crystal  symmetry  system  functional  remark  result
AlN  P63mc  ordered alloy with Cd on 1 of 8 Al sites, wurtzite structure, neutral Al7CdN8 cell of symmetry P3m1, in shear on (10-10) along [-12-10], other stresses relaxed  GGA-PBEsol  not checked against measurements; the magnetic moment jumps along the path; earlier instabilities weren't tested  ideal shear strength (first maximum of the true stress) 13.4 GPa; engineering shear strain at peak shear stress 22.3 %; Δτ_ideal/τ_ideal(pure host) -20.0 %
TaN  P-6m2  WC-type structure, in shear on (11-22) along [-1-123], other stresses relaxed  GGA-PBEsol  the same calculation in r2SCAN missed its lab check  ideal shear strength (first maximum of the true stress) 73.3 GPa
cubic germanium  Fd-3m  under (001)[110] shear, all other stress components relaxed  r²SCAN  this method missed its lab check  ideal shear strength (first maximum of the true stress) 11.4 GPa; theoretical strength as a fraction of the shear modulus (τth/μ) 0.170
cubic molybdenum  Im-3m  under (001)[100] shear, all other stress components relaxed  RPBE  the same calculation in r2SCAN missed its lab check  ideal shear strength (first maximum of the true stress) 20.0 GPa